Calculated properties

r2SCAN meta-GGA predicts that CoHf2Si2 (C2/m) has a mean Bader charge (Hf) of 1.47 e, a mean Bader charge (Co) of -0.82 e and a mean Bader charge (Si) of -1.06 e. r2SCAN meta-GGA gives NaK3P2O7 (C2221) a mean Bader charge (K) of 0.87 e, a mean Bader charge (Na) of 0.88 e, a mean Bader charge (P) of 3.84 e and a mean Bader charge (O) of -1.60 e. r2SCAN meta-GGA gives Ag4OF (P2/m) a mean Bader charge (Ag) of 0.43 e, a mean Bader charge (O) of -0.99 e and a mean Bader charge (F) of -0.75 e. r²SCAN+U gives FeAsO4 (I-4) a mean Bader charge (Fe) of 1.94 e, a mean Bader charge (As) of 2.89 e and a mean Bader charge (O) of -1.21 e.